Computed values

* CH3 adsorbed on α-cristobalite SiO2(101) with 2.4 × 10¹⁴ OSiMe3 and 2.4 × 10¹⁴ OH per cm², coverage 0.61 per nm², intact: rev-vdW-DF2//r2SCAN+rVV10 (remark: not checked against measurements; distant slab atoms move, so it may depend on the cell's size; one of several forms of this termination; at best metastable, as a reacted form is lower in r2SCAN+rVV10) Ead (negative values indicate attraction to the surface) -0.23 eV
* pyridine adsorbed on Si(100)-(2×1), with one F on each dimer atom, coverage 0.85 per nm², intact: ωB97M-V//r2SCAN+rVV10 (remark: not checked against measurements; at best metastable, as a reacted form is lower in r2SCAN+rVV10) Ead (negative values indicate attraction to the surface) -0.66 eV